First-principles data

When an isolated 0.73 nm thick (100) slab of intermetallic PtAl (P2₁3) (6 atomic layers thick, Al/Pt termination on both sides, each cut 0.92 Å above the adjacent Al/Pt layer, ordered H adsorption on the top side at a coverage of 4.2 atoms/nm²) is calculated with r2SCAN (remark: not checked against measurements), the adsorption energy per H atom relative to ½ H₂ (negative = bound, no ZPE) is -0.29 eV.